{"compound": "initially bare monoclinic HfO2(-111), after replacing 3.1 O per nm² by 2 Cl each", "system": "reaction O(surface) + 2 HCl(g) → 2 Cl(surface) + H2O(g), 1.31 nm² cell", "method": "r2SCAN+rVV10", "remark": "not checked against measurements", "mean ΔE_rxn from zero up to this coverage [eV]": -1.83, "mean differential reaction energy over the coverage step from 1.5 per nm² to this coverage [eV]": -1.33}